First-principles data

At the hybrid DFT (HSE06) level, a film, in (100) orientation, of Rh5V4 (roughly 8 Å in thickness, corresponding to a {110} face of the cubic parent) shows a calculated E_gap of 0.00 eV.